First-principles data

ZrAuGe2 in P4/mmm, tetragonal was studied in r2SCAN meta-GGA, where its ρλ along the c-axis equals 12.25 10⁻¹⁶ Ω m².
Within DFT (PBEsol), SrCu2GeSi in I4mm, tetragonal (at the lattice parameters of SrAg2GeSi) is found to have a ρλ along the c-axis of 10.96 10⁻¹⁶ Ω m².
Au3Al in R-3m, rhombohedral was studied in r2SCAN meta-GGA, where its ρλ along the c-axis equals 19.67 10⁻¹⁶ Ω m².
Within DFT (PBEsol), HfPdCu in P4/nmm, tetragonal is found to have a ρλ along the c-axis of 21.85 10⁻¹⁶ Ω m².